Ti2W2Cu3 (P3m1) / PBEsol / formation energy: 0.04 eV per atom